Simulation summary

Al3Ni4V (P4/mmm) by r²SCAN -> net magnetization 0.00 μB per atom
KMgMoCl6 (P-31c) by r2SCAN+U+rVV10 -> net magnetization 0.33 μB per atom
LaO6OsTi (P312) by r²SCAN -> net magnetization 0.00 μB per atom
Ba5In2Al2IrO13Cl (P63/mmc) by r²SCAN -> net magnetization 0.00 μB per atom
Co2AuTe4 (Fd-3m) by r²SCAN -> net magnetization 0.00 μB per atom
Br4F2NpRb2 (C2/m) by r2SCAN+U -> net magnetization 0.33 μB per atom
Ce2F12Rb5 (C2/m) by r2SCAN+U -> net magnetization 0.05 μB per atom
CrHfIr2 (P4/mmm) by r²SCAN -> net magnetization 0.00 μB per atom
Ca8Ga2Si (C2/m) by r²SCAN -> net magnetization 0.16 μB per atom
MnPtTe4 (C2/m) by r2SCAN+rVV10 -> net magnetization 0.00 μB per atom
Np2Pt2In (P4/mbm) by r²SCAN -> net magnetization 0.00 μB per atom
PdTi3Zn2 (Pmmm) by r²SCAN -> net magnetization 0.00 μB per atom
AsSe4U (P2/m) by r2SCAN+rVV10 -> net magnetization 0.00 μB per atom
Br5Cu2Li2 (P-1) by r2SCAN+rVV10 -> net magnetization 0.00 μB per atom
MnRhRuTi (F-43m) by r²SCAN -> net magnetization 0.00 μB per atom
ordered Ti3In0.5Al0.5 (P-6m2) by r²SCAN -> net magnetization 0.01 μB per atom